First-principles data

BaCuP (P6_3/mmc, no. 194) by DFT-LDA -> near-Fermi-level density of states (DOS, window half-width ≈ 0.2 eV) 0.217 states/eV per atom
ordered CrP0.5Sb0.5 (P-6m2, no. 187) by GGA-PBE (remark: not the ground state) -> near-Fermi-level density of states (DOS, window half-width ≈ 0.2 eV) 0.755 states/eV per atom, mean magnitude of the group velocity on the Fermi surface 2.646 10⁵ m/s, spin polarisation near the Fermi level 15.53 %, highest spin moment of any atom 2.337 Bohr magnetons
AgAu4Sn (P-6m2, no. 187) by revTPSS -> near-Fermi-level density of states (DOS, window half-width ≈ 0.2 eV) 0.230 states/eV per atom
rock-salt TiN, -0.8% uniaxial strain along [001] by GGA-PBEsol -> near-Fermi-level density of states (DOS, window half-width ≈ 0.2 eV) 0.400 states/eV per atom, mean magnitude of the group velocity on the Fermi surface 7.353 10⁵ m/s, energy relative to the unstrained structure 1.239 meV per atom, uniaxial stress σ (positive in tension) -5.208 GPa
Sr2NbAuO6 (Fm-3m, no. 225) by GGA-PBE -> near-Fermi-level density of states (DOS, window half-width ≈ 0.2 eV) 0.271 states/eV per atom
Pt3IrSi4 (Pm, no. 6) by GGA-PBEsol -> near-Fermi-level density of states (DOS, window half-width ≈ 0.2 eV) 0.245 states/eV per atom
Cs2AuPBr6 (P4/mmm, no. 123) by GGA-PBEsol (remark: doubtful: the k-mesh, or the interpolation on it, may be too coarse) -> near-Fermi-level density of states (DOS, window half-width ≈ 0.2 eV) 0.139 states/eV per atom
PbGeAs2 (R3m), on the lattice of PbSiAs2 by r2SCAN+D3(BJ) -> near-Fermi-level density of states (DOS, window half-width ≈ 0.2 eV) 0.135 states/eV per atom